We ran r²SCAN on tetragonal nickel cadmium silicide (Ni4CdSi) (space group P4/mmm) and found that its energy of formation is 0.01 eV/atom.

We ran r2SCAN+U on tetragonal lithium barium nickel oxide (LiBa2NiO4) (space group I-4) and found that its energy of formation is -2.05 eV/atom.

We ran HSE06 on orthorhombic rubidium gallium hydride (RbGaH2) (space group Cmcm) and found that its energy of formation is -0.25 eV/atom.

We ran r2SCAN+U on Fe3O4 (space group P2/m) and found that its energy of formation is -1.51 eV/atom. When Fe3O4 (magnetite, α, Fd-3m) is measured, the formation enthalpy is -1118.4 kJ/mol (298 K).

When monoclinic CuTe2Br (space group P2_1/c) is calculated with r2SCAN+rVV10, the energy of formation is -0.24 eV/atom.

When orthorhombic strontium nickel oxide (SrNiO2) (space group Cmcm) is calculated with HSE06, the energy of formation is -2.05 eV/atom.

We ran r²SCAN on CoIrBeSi (space group F-43m) and found that its energy of formation is -0.60 eV/atom.

We ran r²SCAN on Li8Sb2O9 (space group P-1) and found that its energy of formation is -1.96 eV/atom.